Simulation summary

HSE predicts that tetragonal In1 Zn2 Zr1 (P4/mmm, no. 123) has an energy of formation of -0.35 eV per atom.
OFR2 gives tetragonal Mg2 Ni1 Sc2 (I4/mmm, no. 139) (biaxial ε∥ = -2%, (001) plane) a density of states within about 0.2 eV of the Fermi level of 0.549 states/eV per atom and a mean in-plane stress, positive in tension of -1.300 GPa.
HSE predicts that monoclinic Lu2 Nb1 Se8 Ta1 (P2, no. 3) has a mean distance from Ta to its 6 nearest neighbours of 2.566 Å and a mean distance from Nb to its 6 nearest neighbours of 2.570 Å.
LDA predicts that tetragonal Sc1 Sr2 (I4/mmm, no. 139) (remark: without LO-TO splitting) has a top optical phonon of 159 cm⁻¹.
GGA-PBEsol predicts that Mg6SeTe5 (R3) (+3% biaxial strain in the (10-10) plane, other dimensions held) has a lowest optical phonon at the zone centre (negative if imaginary) of 42.49 cm⁻¹.
r²SCAN predicts that Ga3B4As7 (R3m) has a volume of 17.4 Å³ per atom.
HSE predicts that cubic F6 In1 Sr1 (Fm-3m, no. 225) (in the unit cell of CaInF6) (remark: without LO-TO splitting) has a top optical phonon of 566 cm⁻¹.
HLE17 predicts that copper molybdate-III (biaxial ε∥ = -4.5%, (010) plane) (remark: not the ground state) has a largest spin moment on one atom of 0.587 μB.
r²SCAN gives trigonal As1 Au1 Sn1 (P3m1, no. 156) (remark: without LO-TO splitting) a top optical phonon of 127 cm⁻¹.
r²SCAN predicts that monoclinic Be1 Mg3 O4 (Cm, no. 8) has a hole mass (harmonic mean over directions) of 1.213 m_e.
HSEsol predicts that Mg4RhCu (I422) has a calculated band gap of 0.00 eV.
HSE predicts that trigonal Eu1 Sn2 (P-3m1, no. 164) (remark: doubtful: it relaxed to a cell whose proportions differ from the given one's by over 8%) has a density of states within about 0.4 eV of the Fermi level of 0.101 states/eV per atom, a spin polarisation near the Fermi level of 29.43 %, a highest zone-centre vibration of the computed cell of 164.3 cm⁻¹ and a largest spin moment on one atom of 7.002 μB.
r2SCAN+D3(BJ) gives monoclinic Bi2 O4 Sr1 (C2/m, no. 12) (ε_[001] = +2%, uniaxial) a calculated band gap of 3.12 eV.
GGA-PBEsol gives orthorhombic As1 Ga1 In1 N1 (Pmn21, no. 31) a volume of 18.6 Å³ per atom.
HSE predicts that tetragonal Nb2 Pt1 (I4/mcm, no. 140) has an elastic constant C33 of 467.2 GPa, an elastic constant C44 of 110.5 GPa, a Poisson's ratio (Hill average) of 0.304, a longitudinal speed of sound in a polycrystal of 5.566 km/s, a transverse speed of sound in a polycrystal of 2.954 km/s and an elastic Debye temperature of 378.5 K.
rev-vdW-DF2 predicts that orthorhombic Sn1 Ta1 V2 (Cmcm, no. 63) (-2.25% biaxial strain in (001), no Poisson relaxation) has a density of states within about 0.2 eV of the Fermi level of 0.871 states/eV per atom.
GGA-PBEsol predicts that RuSi (Pnma) (on the lattice of PtSi) has a lowest optical phonon at the zone centre (negative if imaginary) of 109.8 cm⁻¹.
GGA-PBEsol gives trigonal Cs1 I1 O6 Ti1 (P312, no. 149) a bulk modulus of 52 GPa.
GGA-PBEsol gives orthorhombic germanium diselenide (GeSe2) (C2221, no. 20) (in the unit cell of SiSe2) (remark: without LO-TO splitting) a top optical phonon of 295 cm⁻¹.
r2SCANh predicts that trigonal As1 Ga1 In1 P1 (P3m1, no. 156) (biaxial ε∥ = -0.8%, (10-10) plane) has a calculated band gap of 0.95 eV.
PET-MAD-S 1.6+D3(BJ) (machine-learned potential) gives trigonal As2 Bi4 S3 (P-3m1, no. 164) an energy of formation of -0.25 eV per atom.
HSE06+D3(BJ) gives tetragonal As1 Si1 Te2 Zr2 (P-4m2, no. 115) (biaxial ε∥ = +2.25%, (001) plane) (remark: doubtful: it relaxed to a cell whose proportions differ from the given one's by over 8%) a calculated band gap of 0.00 eV.
GGA-PBEsol predicts that Sc2CoNi5B4 (Cmmm) has a transverse speed of sound in a polycrystal of 4.423 km/s and an elastic Debye temperature of 676.4 K.
WC predicts that rhombohedral Cd1 Te4 Zn3 (R3m, no. 160) (+4.5% strain along the [11-20] axis, no transverse cell relaxation) has a calculated smallest direct gap of 0.791 eV.